- PaPS [I4/mmm]: HSE calculated bandgap energy 0.00 eV
- VAu₄ [I4/m]: r²SCAN plasma frequency ωp 3.09 eV, Fermi velocity vF (rms) 3.89 ×10⁵ m/s, λ × ρ0 21.8 ×10⁻¹⁶ Ω m², min. plasma freq. 3.06 eV, largest principal value of ωp 3.16 eV, resistivity scaling figure of merit ρλ for the best axis 20.8 ×10⁻¹⁶ Ω m²